Formula, Symmetry, Theory, Unit cell dimension a [Å], D_calc [g/cc], Mean NN distance [Å]
PtAg3, Pm-3m, DFT (r2SCAN), 4.051, 12.95, 2.865